Calculated properties

| Compound | Space group | Case | experiment | Functional | Remark | Electron effective mass m* [mₑ] |
|---|---|---|---|---|---|---|
| Bi2 Ge1 Sb2 Te7 | P-3m1 | - | - | rVV10 | doubtful: the gap is so narrow that the bands may be inverted | 0.10 |
| Cd3 Mg3 S2 Se4 | P3m1 | uniaxially strained by -2% along [11-20] | - | HSE06 | - | 0.19 |
| caesium silver bismuth chloride double perovskite | - | (001) biaxial strain, ε = -1.5% | - | GLLB-SC | - | 0.37 |
| InLu5N6 | C2/m | - | - | HSE06 | - | 0.28 |
| AGS | R3m | lattice parameters set to AgAlS₂ values | - | HSEsol | - | 0.29 |
| C₁₄H₁₀B₂Cl₄O₄ | P-1 | - | - | r²SCAN+D3(BJ) | doubtful | 3.37 |
| Cl3 F1 | Cmc2₁ | - | - | v2-sregTM | doubtful | 1.75 |
| O6 Pb3 Se1 | R-3 | - | - | PBEsol | - | 0.49 |
| H6 Mg1 Sr2 | P-3m1 | under uniaxial strain of +2% in the [11-20] direction, other dimensions fixed | - | HSE06 | doubtful | 0.39 |
| C4H5N3O5 | P-1 | at 2 GPa | - | LDA | doubtful | 5.04 |
| Al2 Mg2 S2 Se3 | P-3m1 | - | - | HSE06+D3(BJ) | - | 0.37 |
| Bi1 Cs2 I6 In1 | R3 | - | - | PBEsol | - | 0.11 |
| As1 Ga5 P2 Sb2 | Imm2 | - | - | r2SCAN | - | 0.07 |
| Mg2V2O7 | P-1 | +3% biaxial strain in the (001) plane, other dimensions held | - | HSE06 | doubtful | 3.51 |
| B2 Ga1 Lu1 O6 | R-3 | (0001) biaxial strain, ε = +3% | - | PBEsol | - | 0.55 |
| Cs2GeClBr3 | Immm | -3% biaxial strain in the (001) plane | - | r2SCAN | - | 0.15 |
| B1 F15 O3 Te3 | P6₃/m | (0001) biaxial strain, ε = -3% | - | rVV10 | - | 1.06 |
| BT2 | Pnma | - | - | r2SCAN | - | 2.09 |
| C₃H₁₂AlN | R3m | - | - | SCAN+rVV10 | doubtful | 1.69 |
| Ca3 Pb1 Se4 | P4/mmm | - | - | PBEsol | - | 0.15 |
| C6H2Cl2O4 | P21/c | - | - | rVV10 | - | 3.20 |
| wurtzite zinc(II) selenide | P6₃mc | uniaxially strained by -1.5% along [1-100] | unstrained ZnSe (F-43m): electron mass = 0.16 m_e (zone-centre band edge, estimated for 0 K) | PBEsol | - | 0.10 |
| delafossite ScCuO2 | R-3m | +3% biaxial strain in the (0001) plane | - | TPSS | - | 0.74 |
| HfGeSi2O8 | P3 | -0.8% biaxial strain in the (0001) plane | - | PBEsol | - | 0.65 |